Within r2SCAN+U, La₄Mn₆O₁₉ (space group I23) is found to have a magnetisation of 0.55 T and a spin polarisation at Fermi level of 100 %.